Simulation summary

crystal, system, functional, remark, equilibrium charge state for any Fermi level position in the Ge gap [e]
Ge dangling bond (backed by three O) with Sb in place of the Ge near the interface of GeO2 on Ge(001), 3.6 Å into the a-GeO2 from interface 2, hybrid DFT (HSE06), one site in one model; shallow levels aren't counted, 0.00